First-principles data

hybrid DFT (HSE06) predicts that interstitial Ta in HfZrO4 in Cmmm has a distance from the Ta atom to its nearest neighbour, O (charge +5) of 1.92 Å, a distance from the Ta atom to its nearest neighbour, O (charge +4) of 1.97 Å, a distance from the Ta atom to its nearest neighbour, O (charge +3) of 2.01 Å, a distance from the Ta atom to its nearest neighbour, O (charge +1) of 2.16 Å, a distance from the Ta atom to its nearest neighbour, O (charge 0) of 2.17 Å and a distance from the Ta atom to its nearest neighbour, O (charge -1) of 2.17 Å.